Computed values

Q: What does DFT (r2SCAN) give for rhombohedral TaInF6 (R-3)?
A: The magnetic moment is 0.0 μB/atom.

Task: estimate the r2SCAN+U result for orthorhombic manganous sulfate (Fdd2).
Answer: magnetic moment 0.0 μB/atom